First-principles data

rev-vdW-DF2 predicts that diffusion of carbon in bulk rhodium (remark: the same calculation in r2SCAN missed its lab check) has an energy of the substitutional C above the most stable state of C there of 1.45 eV and an energy of the interstitial C above the most stable state of C there of 0.00 eV.